Relaxed structures from a DFT study of a C vacancy near the interface of SiO2 on 4H-SiC(1-100)

They can include metastable forms and reference structures, such as a clean host or a free molecule. Learned potentials proposed many of the starting structures, and made any amorphous part.

A periodic cell (C159H8O138Si224, charge -2), relaxed in HSE06:
529
Lattice="12.3112 10.0772 0 -12.3112 10.0772 0 -0.1149 0.7693 25.09" pbc="T T T"
Si -4.681 5.13 0.193
Si 4.521 5.279 0.219
C -4.545 7.048 0.198
C -7.711 7.184 0.151
C 4.592 7.183 0.228
H -9.343 10.022 0.182
H 3.078 10.009 0.222
Si -4.741 15.289 0.195
Si 4.523 15.349 0.188
C 1.446 17.26 0.226
Si 1.465 5.281 0.345
C 1.486 7.173 0.279
Si -1.602 15.164 0.319
Si 1.451 15.371 0.313
C -1.57 17.037 0.257
Si -1.569 5.11 0.359
C -1.572 7.013 0.396
C 7.596 6.967 0.352
Si 9.11 7.772 0.844
Si 2.998 2.772 1.136
C -3.163 4.432 1.073
Si 6.195 7.727 1.123
Si -9.292 7.755 1.114
Si -6.154 7.755 1.054
Si -6.241 12.762 1.149
Si 3.025 12.853 1.131
C -6.276 14.621 1.079
C -3.185 14.601 1.119
C 6.07 14.648 1.065
Si -0.062 2.624 1.185
C -0.025 4.519 1.197
C 3.011 4.663 1.212
Si -3.103 7.738 1.208
Si -0.035 7.743 1.212
Si 3.061 7.75 1.175
C -9.337 9.622 1.205
C -6.165 9.638 1.174
C -3.124 9.634 1.203
C -0.07 9.623 1.224
C 3.08 9.62 1.248
C 6.306 9.643 1.227
Si 9.168 12.576 1.171
Si -0.024 12.718 1.173
Si -3.145 12.776 1.231
Si 6.098 12.756 1.184
C -0.027 14.598 1.174
C 3.02 14.752 1.186
Si -0.117 17.818 1.173
C -0.275 19.696 1.217
C 1.494 2.067 2.037
Si -10.919 10.251 2.043
Si -7.764 10.268 2.022
C -7.789 12.158 2.013
C 1.525 12.155 2.042
C 4.543 12.17 2.03
C -1.583 2.094 2.127
Si -4.662 10.259 2.099
Si -1.591 10.256 2.112
Si 1.518 10.262 2.065
Si 4.665 10.264 2.061
C -4.695 12.149 2.072
C -1.581 12.147 2.08
C 7.616 12.181 2.125
Si 7.854 10.306 2.178
Si 10.487 10.3 2.184
C -3.095 17.275 2.835
Si -6.209 5.208 2.878
Si -3.141 5.153 2.887
Si 6.094 5.233 2.876
C -6.174 7.108 2.857
C -3.116 7.07 2.947
C 6.094 7.124 2.942
Si -0.051 15.28 2.938
Si 3.029 15.325 2.947
Si -3.152 15.354 2.85
C -0.045 17.177 2.941
C 3.036 17.212 2.913
Si -0.043 5.186 2.962
Si 3.031 5.243 2.97
C -0.035 7.089 2.969
C 3.037 7.13 2.962
Si 1.49 2.694 3.819
C -4.677 4.592 3.811
C -1.599 4.586 3.831
C 4.57 4.592 3.822
Si -7.725 7.746 3.775
Si -4.656 7.718 3.808
Si -1.579 7.713 3.84
Si 1.501 7.74 3.845
Si 4.587 7.749 3.831
Si 7.669 7.746 3.78
C -10.845 9.628 3.827
C -7.736 9.633 3.806
C 1.492 9.63 3.845
C 4.592 9.64 3.845
Si -7.758 12.783 3.797
Si -4.668 12.799 3.817
Si -1.59 12.796 3.827
Si 1.501 12.783 3.818
Si 4.56 12.78 3.81
C -4.669 14.69 3.788
C -1.612 14.686 3.802
C 1.495 14.672 3.84
C 4.572 14.675 3.809
Si -1.596 17.824 3.81
Si 1.487 17.819 3.812
Si -1.588 2.701 3.857
C 1.495 4.585 3.858
C -4.654 9.61 3.852
C -1.588 9.607 3.865
C 7.664 9.625 3.914
C 10.718 9.624 3.918
Si 7.642 12.783 3.853
Si -0.055 0.182 4.735
C -0.043 2.078 4.73
Si -9.289 10.256 4.688
Si -6.201 10.262 4.699
Si -3.121 10.258 4.731
Si -0.045 10.26 4.725
Si 3.042 10.261 4.71
Si 6.123 10.262 4.73
C -9.285 12.15 4.702
C -6.208 12.157 4.686
C -3.125 12.156 4.715
C -0.048 12.161 4.709
C 3.028 12.158 4.711
C 6.097 12.157 4.713
C 9.187 12.153 4.748
Si 9.191 10.25 4.785
Si -4.66 5.225 5.584
Si -1.591 5.223 5.599
Si 1.491 5.22 5.624
Si 4.575 5.225 5.588
C -7.726 7.121 5.57
C -4.654 7.116 5.594
C -1.58 7.113 5.621
C 1.497 7.116 5.63
C 4.576 7.12 5.615
C 7.671 7.12 5.584
Si -4.658 15.31 5.567
Si -1.592 15.309 5.578
Si 1.49 15.302 5.608
Si 4.576 15.302 5.579
C -1.581 17.194 5.603
C 1.497 17.196 5.605
Si -6.198 12.783 6.448
Si -0.047 2.704 6.489
Si 3.027 2.701 6.467
C -3.12 4.594 6.491
C -0.059 4.594 6.506
C 3.038 4.591 6.504
Si -6.191 7.744 6.465
Si -3.117 7.743 6.49
Si -0.045 7.741 6.508
Si 3.044 7.739 6.501
Si 6.132 7.743 6.47
C -9.28 9.628 6.476
C -6.193 9.631 6.477
C -3.111 9.631 6.506
C -0.044 9.63 6.504
C 3.033 9.63 6.494
C 6.12 9.63 6.506
C 9.204 9.629 6.55
Si -3.115 12.785 6.482
Si -0.051 12.786 6.476
Si 3.028 12.782 6.472
Si 6.11 12.779 6.465
Si 9.197 12.78 6.503
C -6.197 14.669 6.462
C -3.118 14.671 6.477
C -0.059 14.674 6.491
C 3.039 14.673 6.494
C 6.109 14.669 6.466
Si -3.113 17.818 6.49
Si -0.049 17.818 6.492
Si 3.043 17.817 6.473
C -0.04 19.705 6.515
Si -7.736 10.259 7.343
C -7.734 12.154 7.321
C -4.66 12.156 7.348
C 4.573 12.154 7.333
C -1.571 2.087 7.409
C 1.486 2.077 7.363
Si -10.817 10.259 7.375
Si -4.653 10.264 7.363
Si -1.573 10.267 7.393
Si 1.493 10.262 7.376
Si 4.578 10.257 7.361
Si 7.659 10.26 7.388
Si 10.744 10.263 7.41
C -1.575 12.165 7.394
C 1.479 12.157 7.358
C 7.65 12.156 7.364
C -6.177 7.117 8.241
C 6.141 7.115 8.249
Si -6.194 15.301 8.224
Si 6.112 15.302 8.227
Si -3.113 5.229 8.261
Si -0.062 5.225 8.281
Si 3.043 5.221 8.282
C -3.111 7.122 8.271
C -0.05 7.118 8.296
C 3.049 7.116 8.289
Si -3.111 15.304 8.252
Si -0.062 15.302 8.27
Si 3.043 15.3 8.274
C -3.107 17.195 8.274
C -0.048 17.194 8.285
C 3.052 17.194 8.267
Si 1.478 2.696 9.123
C -4.666 4.596 9.095
Si -7.699 7.732 9.134
Si -4.647 7.749 9.147
Si 4.617 7.73 9.143
C -7.724 9.616 9.115
C -4.64 9.634 9.14
C 4.586 9.614 9.13
Si -7.727 12.782 9.069
Si -4.657 12.785 9.11
Si 1.474 12.774 9.12
Si 4.582 12.781 9.076
Si 7.654 12.784 9.12
C -4.662 14.671 9.092
C 1.478 14.665 9.143
Si 1.503 17.819 9.145
Si -1.567 2.712 9.186
C -1.594 4.605 9.213
C 1.478 4.587 9.151
C 4.602 4.594 9.164
Si -1.592 7.749 9.184
Si 1.502 7.742 9.157
Si 7.67 7.746 9.153
C -10.817 9.628 9.158
C -1.564 9.638 9.177
C 1.489 9.629 9.159
C 7.672 9.632 9.161
C 10.753 9.635 9.19
Si -1.569 12.79 9.177
C -1.593 14.681 9.207
C 4.599 14.671 9.163
Si -1.588 17.823 9.182
C -9.266 12.124 9.906
C -6.21 12.147 9.948
C 3.039 12.122 9.906
Si -9.258 10.227 10
Si 3.05 10.226 10.005
Si -6.191 10.265 9.982
Si -3.104 10.275 10.04
Si 6.12 10.262 9.994
Si 9.211 10.272 10.049
C 6.099 12.146 9.955
C -3.125 12.156 10.013
C 9.188 12.155 10.019
C -0.021 2.097 10.111
Si -0.032 10.271 10.084
C -0.025 12.174 10.106
Si -0.027 20.346 10.087
Si -4.668 5.236 10.835
Si -4.667 15.311 10.833
Si 1.474 5.236 10.912
C -7.65 7.115 10.924
C -4.638 7.135 10.935
C 1.509 7.127 10.936
C 4.664 7.114 10.934
C 7.677 7.133 10.941
Si 1.474 15.311 10.905
C 1.511 17.202 10.926
Si 4.644 5.221 10.97
Si -1.601 5.258 11.011
C -1.61 7.152 10.994
Si -1.601 15.333 11.009
Si 4.642 15.297 10.968
C -1.605 17.226 10.994
Si -9.281 12.779 11.597
Si 3.027 12.774 11.598
C 3.029 4.59 11.733
Si -6.248 12.755 11.696
Si 6.063 12.754 11.699
C 3.026 14.663 11.729
C -3.195 4.564 11.771
Si 3.105 7.697 11.77
Si -6.141 7.808 11.828
Si -0.039 7.764 11.806
Si 6.174 7.806 11.835
C -9.24 9.569 11.785
C 3.069 9.569 11.789
C -6.178 9.681 11.751
C -3.095 9.698 11.835
C 6.133 9.679 11.763
C 9.22 9.697 11.841
Si -3.109 12.763 11.78
Si 9.205 12.763 11.782
C -6.108 14.627 11.845
C -3.196 14.641 11.773
C 6.204 14.627 11.847
Si -0.035 17.837 11.805
Si 3.104 17.773 11.76
Si -0.018 2.754 11.919
C -0.053 4.65 11.923
Si -3.146 7.822 11.87
C -0.024 9.627 11.886
Si -0.018 12.827 11.918
C -0.051 14.723 11.919
Si -3.14 17.897 11.873
C -0.018 19.702 11.889
C 1.613 2.057 12.646
Si -7.724 10.283 12.636
Si 4.586 10.281 12.641
C -7.801 12.172 12.574
C -4.714 12.202 12.623
C 4.51 12.17 12.572
C 7.599 12.2 12.623
C -1.581 2.09 12.709
Si -10.739 10.228 12.684
Si 1.569 10.219 12.689
Si -4.669 10.336 12.659
Si 7.646 10.335 12.663
C 1.612 12.126 12.652
C -1.583 12.166 12.707
Si -1.554 10.295 12.791
Si 10.762 10.295 12.79
O -3.613 4.942 13.124
O -3.619 15.021 13.126
O 3.274 6.929 13.227
O 3.275 17 13.212
O -0.083 7.105 13.307
O -0.077 17.174 13.305
Si 2.984 5.338 13.434
Si 2.984 15.411 13.427
O -5.929 7.518 13.461
O 6.391 7.517 13.468
O -3.347 7.575 13.504
Si -5.159 14.526 13.502
Si 7.16 14.521 13.498
O -3.338 17.651 13.508
Si 0.078 5.511 13.604
Si 0.08 15.579 13.603
H -1.65 2.481 13.733
H -1.654 12.559 13.729
O 2.123 2.532 13.926
O 2.126 12.602 13.931
O -5 12.916 13.861
O 7.315 12.912 13.862
H -7.682 9.837 14.043
H 4.621 9.839 14.05
Si -8.548 12.862 14.104
Si 3.767 12.861 14.102
O 1.56 5.251 14.178
O -10.559 9.747 14.221
O -4.707 9.739 14.177
O 1.746 9.701 14.217
O 7.611 9.74 14.183
O 1.563 15.322 14.176
O 3.999 4.409 14.306
Si -4.656 8.114 14.335
Si 7.664 8.115 14.337
O 4.004 14.486 14.297
O -1.481 9.843 14.37
O 10.837 9.848 14.37
O -5.639 5.12 14.842
O -0.917 5.103 14.805
O -5.668 15.204 14.842
O -0.914 15.157 14.802
O -8.1 12.172 15.468
O 4.231 12.175 15.461
Si 1.785 9.008 15.673
O 2.828 17.836 15.713
Si 1.796 19.095 15.658
O 2.804 7.742 15.794
O -4.641 7.854 15.933
O 7.682 7.857 15.935
Si -1.111 9.427 15.897
O 0.273 18.617 15.944
Si -1.09 19.498 15.889
O 0.255 8.547 15.968
O -1.242 3.096 16.424
Si -0.944 4.685 16.365
O -7.179 6.437 16.397
Si -0.953 14.757 16.368
Si -6.18 15.253 16.369
Si 6.148 15.252 16.361
O 5.104 6.428 16.458
O -1.273 13.175 16.459
O -2.334 8.68 16.608
O -2.301 18.734 16.599
O 2.316 10.12 16.735
Si -8.265 7.551 16.773
O -9.992 10.095 16.762
O -0.794 10.705 16.812
O 11.54 10.699 16.809
Si 4.027 7.548 16.86
Si -8.084 12.927 16.899
Si 4.225 12.936 16.889
O -6.797 13.874 16.942
O 5.504 13.891 16.943
O -7.634 9.053 17.017
O 2.97 13.937 17.048
O 2.987 3.868 17.079
O 0.482 4.933 17.13
O -2.151 5.439 17.104
O 4.658 9.055 17.075
O 0.473 15.002 17.132
O -2.159 15.526 17.09
O -4.848 5.266 17.245
Si 8.56 8.356 17.245
O -4.856 15.359 17.234
Si -3.781 8.361 17.253
Si -0.573 2.049 17.457
Si -0.593 12.121 17.481
O 0.978 2.435 17.698
Si -8.661 10.151 17.698
Si 3.625 10.177 17.703
O 0.962 12.5 17.692
Si 1.571 3.938 17.831
Si 1.564 13.999 17.819
O -8.093 11.657 17.907
O 4.213 11.674 17.904
Si -3.483 5.524 18.018
O -4.484 9.641 18.009
O 7.904 9.647 18.01
Si -3.489 15.61 18.008
O 3.354 17.192 18.17
O -3.609 7.135 18.335
O 3.363 7.142 18.281
O -3.599 17.215 18.333
O -1.233 2.196 18.912
O -1.234 12.248 18.946
O -3.415 14.449 19.143
O -3.395 4.359 19.155
O -8.989 9.573 19.175
O 3.226 9.646 19.177
O 1.879 14.387 19.347
O 1.868 4.357 19.357
Si -8.75 7.997 19.514
Si -4.228 10.237 19.538
Si 3.419 8.088 19.604
Si 8.177 10.184 19.556
O -2.654 9.842 19.654
O 9.757 9.783 19.668
O 8.013 11.844 19.808
O -4.388 11.893 19.799
O 0.057 18.502 19.865
O -7.222 7.785 19.954
O 4.89 7.915 20.217
Si 8.639 13.319 20.338
Si -3.744 13.37 20.341
O -0.526 8.249 20.351
Si -0.944 2.191 20.512
O 2.158 7.685 20.501
O 7.161 9.313 20.514
Si -1.005 12.308 20.55
Si -1.202 19.405 20.457
O -5.185 9.356 20.551
O 2.485 17.576 20.572
Si -1.573 9.43 20.781
Si 1.256 14.494 20.838
Si 1.264 4.395 20.859
O 11.725 10.751 20.946
O 0.524 15.947 20.918
Si 0.903 17.535 20.911
O 0.255 3.147 20.988
O 0.459 5.801 21.008
O 0.194 13.282 20.999
O -2.313 2.804 21.103
Si 0.68 7.406 21.078
Si -6.097 8.082 21.067
O -0.744 10.798 21.09
O -2.388 12.92 21.105
Si 6.187 8.145 21.165
O -5.287 6.694 21.276
O 6.916 6.706 21.32
O -4.519 14.308 21.434
O 7.858 14.255 21.444
O -1.729 18.317 21.475
O 2.45 14.262 21.938
O 2.468 4.201 21.95
O -2.56 8.956 21.96
Si -4.453 5.635 22.188
Si -4.542 15.747 22.251
O -3.016 6.41 22.39
O -6.892 8.322 22.447
O 0.759 18.121 22.393
O -3.139 16.529 22.508
O 0.646 7.906 22.597
O 5.557 8.481 22.604
Si -2.521 18.005 22.813
Si -2.898 7.883 23.091
O 2.959 8.925 23.163
O -9.372 9.043 23.18
O 8.8 9.116 23.155
Si 2.738 4.532 23.517
Si 2.737 14.599 23.5
Si -7.832 8.923 23.606
Si 1.389 18.912 23.639
O -4.987 5.444 23.712
Si 1.431 8.78 23.691
Si 4.49 8.945 23.712
O 0.783 10.29 23.722
O -7.29 10.466 23.721
O 10.523 10.813 23.744
O 7.464 10.959 23.731
O -5.072 15.444 23.747
O 4.074 5.443 23.788
O -11.535 10.341 23.781
O 4.09 15.496 23.767
O 1.439 5.423 23.928
O -4.293 8.211 23.908
O 4.841 10.527 23.928
O -1.81 10.923 23.927
O -4.652 10.957 23.89
O 1.45 15.511 23.899
H -1.566 5.5 24.032
H -1.633 15.397 24.042
O -1.353 18.002 23.956
O -1.644 8.114 24.087
Si 8.965 10.462 24.247
O 2.839 3.272 24.574
Si -0.32 11.095 24.598
Si 11.872 11.095 24.577
Si -6.13 11.182 24.575
Si 6.157 11.193 24.619
Si -3.234 11.268 24.634
O 2.84 13.35 24.571
O -0.183 2.637 24.798
O -0.092 12.711 24.789
O -6.368 12.78 24.765
O 5.939 12.808 24.804
O -3.228 12.882 24.831
O 9.054 12.255 25.074
